DFT results

non-crystalline In-Ga oxide of metal composition In:Ga = 3:1, O atom (neighbours Ga at 1.80 Å (which has 4 O), Ga at 1.90 Å (5 O), In at 2.04 Å (5 O); 3.96 Å from the defect) at interstitial H (charge -1; as H on metal; nearest metals Ga at 1.7 Å, In at 1.7 Å, Ga at 2.6 Å, In at 2.9 Å and In at 3.4 Å) | r2SCAN ΔSCF (remark: not checked against measurements; a learned potential made the glass; usually not the lowest form at this charge; includes a lasting rearrangement of the glass; without the cell's charged background, about 0.2 eV higher per unit of positive charge) | O 1s core-level shift (CLS) from the mean O binding energy in the pristine film: 0.03 eV
non-crystalline In-Zn oxide of metal composition In:Zn = 2:1, O atom (neighbours Zn at 1.97 Å (which has 4 O), In at 2.20 Å (5 O), In at 2.27 Å (7 O), In at 2.37 Å (6 O); 2.76 Å from the defect) at an O vacancy (charge +2; the missing O was bonded to 3 In; nearest metals In at 2.1 Å, In at 2.6 Å, In at 3.4 Å, In at 3.5 Å and In at 3.5 Å) | r2SCAN ΔSCF (remark: not checked against measurements; a learned potential made the glass; without the cell's charged background, about 0.2 eV higher per unit of positive charge) | O 1s core-level shift (CLS) from the mean O binding energy in the pristine film: 0.11 eV
monoclinic HfO2(-111) hydroxylated to 2.3 bridged and 2.3 terminal OH groups/nm², O atom (in C8H21HfN2O; bonded to H and Hf, and to Hf of the surface; donating an H bond to O) of the adsorbed product of the step O-Hf(NEt2)3* + H2O → O-Hf(NEt2)2(OH)* + HNEt2 (earlier: Hf(NEt2)4 binds at O-H and loses NEt2 as HNEt2), coverage = 0.76/nm2 | PBEsol ΔSCF on r2SCAN+rVV10 geometries (remark: not checked against measurements; the product may have lower forms) | O 1s XPS peak shift in binding energy, referenced to O with 2 bonded H neighbours in H2O vapour: -3.21 eV
amorphous oxide with a metal composition of In:Ga:Zn = 2:2:1, O atom (neighbours Ga at 1.81 Å (which has 4 O), Zn at 2.00 Å (5 O), In at 2.16 Å (5 O); 2.41 Å from the defect) at interstitial H (charge -1; as H on metal; nearest metals Zn at 1.6 Å, In at 2.1 Å, Ga at 2.7 Å, In at 2.8 Å and In at 3.3 Å) | HSE06 ΔSCF on r2SCAN geometries (remark: not checked against measurements; a learned potential made the glass; usually not the lowest form at this charge; includes a lasting rearrangement of the glass; without the cell's charged background, about 0.2 eV higher per unit of positive charge) | O 1s core-level shift (CLS) from the mean O binding energy in the pristine film: -0.70 eV